Calculated properties

crystal & space group & case & theory & remark & result \\
\hline
amorphous Ga-Zn oxide (Ga:Zn = 1:5) & - & Zn atom (bonded to 4 O at 1.96 to 2.17 Å), defect-free, quenched sample 7 & LAK on r2SCAN geometries & such values missed their lab check; a learned potential made the glass & C_Q (e²qQ/h) of ⁶⁷Zn 27.1 MHz \\
tetragonal SrTiO$_3$ & - & nickel substituting for titanium (Ni$_{Ti}$), charge 0, atom: Sr with 12 O at 2.68 to 2.87 Å and 1 Ni at 3.33 Å, 3.3 Å from the defect & PBEsol ΔSCF on r2SCAN geometries & such values missed their lab check, which had only other elements & Sr 3d XPS chemical shift relative to the defect-free host -0.08 eV \\
BH$_3$ adsorbed on Mo(321) with an Br precoverage of 6.3 nm⁻² & - & simulation cell of 1.11 nm² in the surface plane & r2SCAN+rVV10//rev-vdW-DF2 & the same calculation in rev-vdW-DF2 missed its lab check on clean surfaces & chemisorption or physisorption energy (negative if bound) -2.54 eV; shift in adsorption energy vs. the clean surface (positive if weaker) 0.58 eV \\
the reaction Hf(HN(CH3)2)(N(CH3)2)2CpN* → Hf(N(CH3)2)2CpN* + HN(CH3)2* on Hf/N-terminated HfN(100) & - & - & RPBE//rev-vdW-DF2 & the barrier may be far too high, as the path may not begin at the reactant's lowest pose & barrier height from the adsorbed reactant to the transition state 0.07 eV \\
amorphous phase of In-Ga-Zn-O with 2:3:1 cation stoichiometry & - & In atom (with a share of the trapped electrons; neighbours O at 2.08, 2.11 and 2.18 Å; nearest metal Ga at 2.71 Å; 1.66 Å from the defect) at an O vacancy (charge 0; the missing O was bonded to 2 In and 1 Ga; nearest metals Ga at 1.5 Å, In at 1.7 Å, In at 2.5 Å, Ga at 2.8 Å and Zn at 3.1 Å) & LAK ΔSCF on r2SCAN geometries & not checked against measurements; a learned potential made the glass & E$_B$(In 3d) − ⟨E$_B$(In 3d, defect-free film)⟩ -0.31 eV \\
the reaction acac* → CH3C(CH)O* + CH3CO* on Ir(100) & - & acac: acetylacetonate & rev-vdW-DF2 & this method missed its lab check & barrier height from the adsorbed reactant to the transition state 0.41 eV \\
amorphous InGaZnO4 & - & O atom (bonded to 1 In, 1 Ga and 1 Zn; 3.06 Å from the defect) at an O vacancy with one H 3.5 Å away (charge -1; as H on metal; the missing O was bonded to 3 In and 1 Ga; the metals nearest to the vacant site are In at 1.6 Å, In at 1.8 Å, In at 2.2 Å, Zn at 3.5 Å and Ga at 3.6 Å) & DFT (r2SCAN) & not checked against measurements; a learned potential made the glass; metals trap two of the electrons, and in HSE06 such forms are almost never as stable as charge +1; without the cell's charged background, about 0.2 eV higher per unit of positive charge; with the core hole its sign may differ & initial-state ΔBE(O 1s) vs. the O mean in the defect-free film -0.04 eV; O 1s binding energy shift in the initial-state approximation, relative to the same atom without the defect 0.15 eV \\
wurtzite-type Al$_{0.67}$Sc$_{0.33}$N with calcium substituted on 4.17% and hafnium on 4.17% of the cation sites & - & unstressed single-domain crystal, disorder represented by a single Al$_{28}$Sc$_{16}$Hf$_2$Ca$_2$N$_{48}$ quasirandom cell & DFT (LDA) & the same calculation in r2SCAN+rVV10 missed its lab check & piezoelectric coefficient d$_{33}$ 48.0 pm/V; piezoelectric coefficient d$_{31}$ -17.2 pm/V; piezoelectric coefficient d$_{15}$ -2.7 pm/V; piezoelectric strain coefficient d33,f of a laterally clamped film, along c 18.20 pm/V \\
N_O substitutional defect near the Al$_2$SiO$_5$/GaN(0001) interface & - & 0.8 Å into amorphous Al$_2$SiO$_5$ from interface 1, Ga face (0001) of GaN against Al$_2$SiO$_5$, site bonded to 2 Al + 1 Ga & hybrid DFT (HSE06) & one site in one model; this method missed its lab check & isotropic hyperfine coupling constant A$_{iso}$ of the 14N nucleus with the most spin density, charge state 0 24.3 MHz \\
wurtzite GaN & P63mc & Zn on Ga's site next to a vacancy of Ga, net spin 2 μB at charge 0 and 3 μB at charge -1, in a metastable form at charge 0 & hybrid DFT (HSE06) & the same atoms are lower as another defect; may be a broken-symmetry spin state; the spin is unsure; such values missed their lab check & relaxation energy in charge state 0, from the equilibrium geometry of charge state -1 0.53 eV; S (q = 0, from the q = -1 geometry) 13; effective phonon frequency ħΩ for charge state 0 in the 0/-1 configuration coordinate diagram 33 meV; relaxation energy in charge state -1, from the equilibrium geometry of charge state 0 0.41 eV; S (q = -1, from the q = 0 geometry) 10; effective phonon frequency ħΩ for charge state -1 in the 0/-1 configuration coordinate diagram 30 meV \\
Al3 Ru2 & I4/mmm & silver diffusion by exchange with a vacancy, replacing aluminum, with an aluminum-site vacancy as its partner & DFT (r2SCAN) & - & silver Bader net charge in the minimum-energy state -0.70 e; m_Ag, lowest-energy state 0 μB; relaxation volume Ω$_{rel}$ of the lowest-energy state -3.3 Å3; closest Ag-Al contact in the lowest-energy structure 2.55 Å; closest Ag-Ru contact in the lowest-energy structure 2.68 Å \\
diffusion of the pair of substitutional Cl and a vacancy on Ni sites along the Σ5 (310)[001] symmetric tilt grain boundary in CsCl-type NiAl & - & - & DFT-PBEsol & not checked against measurements; a lower path may exist & ΔE$_m$ ([001]) 1.63 eV; ΔE$_m$ ([1-30]) 3.50 eV; excess migration barrier over bulk for the easiest direction -1.16 eV; migration barrier in the easiest direction minus the bulk's, plus the segregation energy -3.28 eV \\
zinc blende AlN with Zn on 8.33% of the cation sites and Sn on 8.33% of the cation sites & - & stress-free, one quasi-random Al40Zn4Sn4N48 cell & DFT-PBEsol & not checked against measurements & ΔE relative to wurtzite 17.5 meV per formula unit \\
amorphous phase of HfAl$_2$O$_5$ & - & one H2 molecule, most stable site in a single supercell, center 1.88 Å from the nearest unperturbed host atom, shortest guest–host distance d(H–O) = 2.10 Å & r2SCAN+rVV10 & not checked against measurements; a learned potential made the glass; for the intact gas, which may also react with the glass & dissolution energy (referenced to the free gas, negative if favorable) 0.54 eV; zero-point energy correction to the solution energy 0.18 eV \\
elementary step CH$_3$NCH$_2$* + * → CH$_3$NCH* + H* on Mo$_5$Si$_3$(110) with Si termination & - & - & rev-vdW-DF2 & not checked against measurements & reaction energy at infinite separation of the adsorbed species 0.13 eV \\
CH3 on Te's site in free-standing monolayer 2H-MoTe2 & - & - & hybrid DFT (HSE06) & the same atoms are lower as another defect; may be a broken-symmetry spin state; such sites, shapes and spins missed their lab check & total spin magnetisation (q = -2) 1 μB \\
thermal MoO$_2$Br$_2$/SiH$_3$Cl ALD of MoSi$_2$ on tetragonal MoSi$_2$(110) with Mo/Si termination & - & doses: 10 Pa for 2 s then 100 Pa for 10 s, with 5 s purges & a mean-field microkinetic model on r2SCAN+rVV10//rev-vdW-DF2 (worse than guessing on published processes) & this model missed its lab check; some by-products' volatility is assumed; no growth of MoSi2, with solid SiO2 favoured; that may be false, as this functional puts deposition too far uphill & net Mo GPC at 400 °C 0.00 atoms/nm²; net Si GPC at 400 °C 0.00 atoms/nm² \\
Ga7AlAs8 & F-43m & I on As's site, an ordered alloy, on the 16e site with 1 Al + 3 Ga neighbours at a mean 2.45 Å, with the pure elements as reservoirs & hybrid DFT (HSE06) & not checked against measurements & midgap formation energy 1.77 eV; most stable charge state with the Fermi level at midgap 2 e; defect formation energy at the valence band maximum (q = +2) 0.29 eV; defect formation energy at the valence band maximum (q = 0) 3.13 eV \\
TS2 for aqueous cleavage of the Si-Si bond of SiH(OH)$_2$-SiH$_3$ (silicon cluster model) by NH$_2$O⁻ & - & 3 further explicit waters, etchant at 1 mol/L, associative path; at this point: Si-Si breaks & ωB97M-V/SMD//B3LYP-D4 & - & Si(central)–Si(leaving) Wiberg index 0.32; q$_{IAO}$(central Si) 1.54 e; charge of the departing Si atom in the intrinsic atomic orbital basis -0.22 e \\
bare a-HfO$_2$ surface & - & surface O atom (bonded to H and 2 Hf; 0.4 Å below the adsorbate-free surface's top heavy atom) beside reacted HF (split into F (on Hf) and H (on O)), adsorbed at an areal density of 0.84/nm² & r2SCAN ΔSCF on r2SCAN+rVV10 geometries & its lab check passed, but had no case like this; one small patch, and a learned potential made the glass; other products may be lower & O 1s BE (vs. E$_{vac}$ of the adsorbate-free surface, one-point calibration to experiment) 537.31 eV; O 1s chemical shift referenced to the substrate's own O 1s line 1.70 eV; ΔBE_initial(O 1s) vs. substrate peak 0.55 eV; O 1s final-state shift vs. the substrate line 1.15 eV \\
(001)Si/HfO$_2$ structure & - & O atom (bonded to 2 Hf at 1.96 to 1.99 Å with an angle of 128°; 4.0 Å from the defect's centre; 2.4 Å into the amorphous HfO2 from the interface) at an O vacancy (charge 0; 3.2 Å into the amorphous HfO2 from the interface) in a stack & r2SCAN ΔSCF on HSE06 geometries & atoms' shifts narrowly missed their lab check; one small model of the interface & O 1s binding energy shift relative to the average inside the defect-free amorphous HfO$_2$ -0.37 eV \\
zinc-blende ZnSe & F-43m & vacancy of Se, charge 0, atom: Se with 4 Zn at 2.38 to 2.48 Å, 4.0 Å from the defect & HSE06 ΔSCF on r2SCAN geometries & such values missed their lab check, which had only other elements & Se 3d XPS chemical shift relative to the defect-free host 0.18 eV \\
rhombohedral YOF & - & chromium interstitial (Cr$_{i}$) & DD-RSH-CAM & - & distance between Cr and its nearest neighbor O in the +5 charge state 1.61 Å; distance between Cr and its nearest neighbor O in the +4 charge state 1.87 Å; distance between Cr and its nearest neighbor O in the +3 charge state 2.03 Å; distance between Cr and its nearest neighbor O in the +2 charge state 2.00 Å; distance between Cr and its nearest neighbor O in the +1 charge state 2.32 Å; distance between Cr and its nearest neighbor O in the 0 charge state 2.29 Å \\
Si2 Ta1 & P6$_2$22 & freestanding 0.22-nm-thick (0001)-oriented thin film, number of atomic layers N = 1 & RPBE on rescaled r2SCAN geometries & this method missed its lab check on elements' work functions; the relaxation wasn't fully converged & WF 4.77 eV \\
gas-phase dissociation BMe3(SMe2)⁺ → BMe3⁺ + Me2S & - & - & ωB97M-V//ωB97X-D3(BJ) & not checked against measurements & E$_{diss}$ at 0 K 1.63 eV \\
intergranular diffusion of Co along the Σ5 (210)[001] symmetrical tilt boundary in fcc Rh & - & - & DFT (r2SCAN) & this method missed its lab check & [001] diffusion activation energy, migration plus any defect formation 1.62 eV; [1-20] diffusion activation energy, migration plus any defect formation 2.18 eV; activation energy in the easiest direction minus the bulk value -1.82 eV; Q$_{gb}$ − Q$_v$ + E$_{seg}$ (minimum over directions, E$_{seg}$ < 0 for segregation) -2.07 eV \\
SiH$_2$CH$_3$ on Ni/Si-terminated NiSi(111) + 1.9 Me-amd/nm² precoverage & - & 1.54 nm² cell, Me-amd: N,N'-dimethylacetamidinate & RPBE//rev-vdW-DF2 & the same calculation in rev-vdW-DF2 missed its lab check on clean surfaces; the layer rearranges into a higher form than its reference, and a lower one may exist; the search may have missed a lower arrangement of the layer & energy of formation from CH$_4$(g), SiH$_4$(g) and H$_2$(g) -0.26 eV \\
wurtzite AlN with Ca on 8.33% of the cation sites and Ti on 8.33% of the cation sites & - & (0001) film at -2% biaxial strain, one quasi-random Al40Ca4Ti4N48 cell, uniform polarization reversal through the layered hexagonal structure & r2SCAN+rVV10 & - & transition-state volume per cation 19.31 Å3; lattice parameter ratio c/a of the transition-state structure 1.474; calculated band gap (at the transition state) 1.41 eV \\
(110)-oriented germanium in which every top surface atom carries one H atom & - & etch step (*Ge)(*GeH)2Ge• + BCl3(g) → (*Ge)(*GeH)2GeCl + BCl2(g) (the dangling bond taking Cl from BCl3), periodic slab with a lateral area of 1.36 nm² & r2SCAN+rVV10 & this method missed its lab check on barriers; semilocal DFT tends to lower or remove radicals' barriers & E$_a$ (from the adsorbed state) 1.27 eV; relative TS energy (separated reactants = 0) 0.95 eV; overall activation barrier including desorption (largest uphill energy difference from any state to a later one) 1.54 eV \\
amorphous ternary oxide containing indium and zinc in a mole ratio of 2 to 1 & - & Zn atom (bonded to 4 O; to 5 O without the defect; 3.58 Å from the defect) at interstitial H (charge -1; as H on metal; nearest metals In at 2.0 Å, In at 2.1 Å, In at 2.8 Å, In at 3.0 Å and Zn at 3.0 Å) & HSE06 on r2SCAN geometries & such values missed their lab check; a learned potential made the glass; usually not the lowest form at this charge; includes a lasting rearrangement of the glass & C_Q (e²qQ/h) of ⁶⁷Zn -24.9 MHz \\
amorphous ternary oxide containing gallium and zinc in a mole ratio of 1 to 2 & - & 48 Zn atoms, pristine, quenched model 4 & DFT (r2SCAN) & not checked against measurements; a learned potential made the glass & initial-state σ(ΔE$_B$) of Zn 1s across atoms 0.35 eV; lowest Zn 1s binding energy relative to the mean over Zn atoms (initial state) -0.70 eV; ΔBE_max(Zn 1s) (initial-state approximation, referenced to the site average) 1.08 eV \\
Al1 N1 & - & nitrogen monovacancy complexed with hafnium substituting for aluminum (V$_{N}$–Hf$_{Al}$), charge 0, spin 1, about Cs symmetry, nucleus: Al with 3 N at 1.89 to 1.92 Å, 2.84 Å from the atom with the most spin & hybrid DFT (HSE06) & the isotropic part lacks core polarization & smallest-magnitude principal value of the ²⁷Al hyperfine tensor 72.3 MHz; principal ²⁷Al hyperfine coupling of second-largest magnitude 75.9 MHz; ²⁷Al principal hyperfine constant A$_{ii}$ (largest in magnitude) 98.4 MHz \\